Calculated properties

orthorhombic Ba₅Bi₂Sb (Pbam, orthorhombic) / DFT-HSE06 / sizes of the largest moments within atomic spheres (Ba): 0.12 μB
Li2Co(PO4)F (Pnma) / DFT-HSE06 / sizes of the largest moments within atomic spheres (Co): 2.63 μB
NiFeSi2O6 (C2/c) / DFT-HSE06 / sizes of the largest moments within atomic spheres (Fe): 3.40 μB / sizes of the largest moments within atomic spheres (Ni): 1.73 μB
tetragonal Fr₂CuF₆ (I4/mmm, tetragonal) / DFT-HSE06 / sizes of the largest moments within atomic spheres (Cu): 0.52 μB / sizes of the largest moments within atomic spheres (F): 0.14 μB
monoclinic Na₃Mg₂WO₆ (C2/m, monoclinic) / DFT-HSE06 / sizes of the largest moments within atomic spheres (W): 0.43 μB
monoclinic CuCoS₄ (P2₁/c, monoclinic) / DFT-HSE06 / sizes of the largest moments within atomic spheres (Co): 0.87 μB / sizes of the largest moments within atomic spheres (Cu): 0.15 μB
triclinic Rb₂MnGeI₆ (P1, triclinic) / DFT-HSE06 / sizes of the largest moments within atomic spheres (Mn): 4.48 μB
trigonal MoOF (P3m1, trigonal) / DFT-HSE06 / sizes of the largest moments within atomic spheres (Mo): 1.72 μB
orthorhombic SrCa₂IrO₅ (Immm, orthorhombic) / DFT-HSE06 / sizes of the largest moments within atomic spheres (Ir): 0.40 μB / sizes of the largest moments within atomic spheres (O): 0.31 μB
KNiVO4·H2O (Pmn21) / DFT-HSE06 / sizes of the largest moments within atomic spheres (Ni): 1.70 μB
Cs2VI4Br2 (P-1) / DFT-HSE06 / sizes of the largest moments within atomic spheres (V): 1.10 μB
trigonal CaInMoF₆ (P3̄1c, trigonal) / DFT-HSE06 / sizes of the largest moments within atomic spheres (Mo): 1.76 μB